the reaction Ru(C6H6)(tmm)(g) + 8 N2O(g) → Ru(s) + C6H6(g) + 4 CO2(g) + 3 H2(g) + 8 N2(g), tmm: trimethylenemethane / ωB97M-V with measured sublimation enthalpies (remark: this method missed its lab check) / ΔHr at 298 K: -25.99 eV
reaction WO2Cl2(g) + 5 SiH3N(CH3)2(g) → WSi2(s) + 5 CH3NCH2(g) + SiCl2(g) + 2 SiO(g) + 10 H2(g) / ωB97M(2) with measured sublimation enthalpies and rev-vdW-DF2's formation energy of the solid (remark: the same calculation in ωB97M-V missed its lab check) / ΔHr at 298 K: 8.95 eV
reaction MoO2Br2(g) + 1/2 chd(g) → Mo(s) + 1/3 C6H6(g) + CO2(g) + 2 HBr(g), chd: 1,3-cyclohexadiene / ωB97M(2) with measured sublimation enthalpies (remark: the same calculation in ωB97M-V missed its lab check) / ΔHr at 298 K: 0.64 eV
the reaction Rh(CH2CHCH2)3(g) + 3/4 CH3CH2OH(g) → Rh(s) + 3 CH3CHCH2(g) + 3/4 CH2CO(g) / ωB97M-V with measured sublimation enthalpies (remark: this method missed its lab check) / ΔHr at 298 K: -1.08 eV
reaction Ni(Me-amd)2(g) + 3 SiH2Cl2(g) → NiSi(s) + 2 CH3NC(CH3)NCH2(g) + 2 SiHCl3(g) + 3 H2(g), Me-amd: N,N'-dimethylacetamidinate / ωB97M-V with measured sublimation enthalpies and rev-vdW-DF2's formation energy of the solid (remark: this method missed its lab check) / ΔHr at 298 K: 0.11 eV
reaction PtCl2(CO)2(g) + 2 SiH3N(CH3)2(g) → PtSi(s) + 2 CH3NCH2(g) + SiCl2(g) + 2 CO(g) + 4 H2(g) / ωB97M-V with measured sublimation enthalpies and rev-vdW-DF2's formation energy of the solid (remark: this method missed its lab check) / ΔHr at 298 K: 1.14 eV
the reaction 2 [AlI3]2(g) + 1/2 [ScI3]2(g) + 6 H2(g) → Al3Sc(s) + AlI3(g) + 12 HI(g) / ωB97M-V with measured sublimation enthalpies and rev-vdW-DF2's formation energy of the solid (remark: this method missed its lab check) / ΔHr at 298 K: 13.28 eV
reaction Ir(MeCp)(chd)(g) → Ir(s) + chd(g) + 17/18 cyclo[C(CH2)CHCHCHCH](g) + 1/3 CH4(g), chd: 1,3-cyclohexadiene / CCSD(T) with measured sublimation enthalpies / ΔHr at 298 K: 0.90 eV
reaction 3 Mo(C6H6)2(g) + 1/3 Si3H8(g) → Mo3Si(s) + 6 C6H6(g) + 4/3 H2(g) / CCSD(T) with measured sublimation enthalpies and rev-vdW-DF2's formation energy of the solid / ΔHr at 298 K: -6.53 eV
reaction MoO2Cl2(g) + 5/3 Si3H8(g) → MoSi2(s) + SiCl2(g) + 2 SiO(g) + 20/3 H2(g) / CCSD(T) with measured sublimation enthalpies and rev-vdW-DF2's formation energy of the solid / ΔHr at 298 K: -0.61 eV